First-principles data

With DFT (r2SCAN), we obtain for NaPaNp$_{2}$O$_{8}$ [C2, #5] an E$_{hull}$ of 41 meV atom⁻¹, a cohesive energy per atom of 6.56 eV atom⁻¹, a mass per unit volume of 9.20 g/cm^3 and a formation energy with SOC of -3.349 eV atom⁻¹.
With r2SCAN+rVV10, we obtain for Th2AmAs3 [Immm] an average Bader charge of Th of 1.90 e, an average Bader charge of Am of 1.32 e and an average Bader charge of As of -1.71 e.